Simulation summary

ZnMn3O4 in P-1 by r2SCAN+U → volume per atom 13.6 Å3/atom